compound & case & method & remark & result \\
\hline
O_i near the a-HfO$_{2}$/a-SiO$_{2}$ interface & defect bonded to 1 Hf and 1 Si at q = 0 and to 2 Hf and 1 Si at q = -2, located in amorphous HfO$_{2}$ 2.1 Å from interface 2 & HISS & one site in one model; the defect moves or rebonds away from this site; its depth differs with its charge; the same calculation in HSE06 missed its lab check & (0/-2) charge transition level above the a-HfO$_{2}$ VBM 2.40 eV \\
V_O–N complex near the a-HfO$_{2}$/a-Al$_{2}$O$_{3}$ interface & distance from interface 1 into the amorphous Al$_{2}$O$_{3}$: 0.1 Å & r2SCAN meta-GGA & one site in one model; a metastable level in HSE06; the same calculation in HSE06 missed its lab check & (+1/0) charge transition level above the a-HfO$_{2}$ VBM 1.71 eV \\